Computed values

Crystal  Symmetry  Theory  Calculated band gap [eV]
SeTe2Zn3  I-4m2, no. 119  GW (G0W0@PBE)  1.94